Task: estimate the rev-vdW-DF2 result for the reaction RuO(CH2CHCHCH2)* → RuO* + CH2CHCHCH2* on Ru(10-15) (remark: this method puts whole depositions too far uphill; a bond is so stretched that an adsorbate may be little more than its pieces).
Answer: surface reaction energy ΔE, each adsorbate in its own cell -0.62 eV